When BaPbBr [R-3m] is calculated with HSE06+D3(BJ), the computed energy band gap is 0.0 eV.
When AuFe2Y3 [P4/mmm] is calculated with PBEsol+DMFT, the computed energy band gap is 0.0 eV.